Calculated properties

Sc2PtGe (Amm2, #38) by r2SCAN => elastic shear modulus 54 GPa, Young's modulus 141 GPa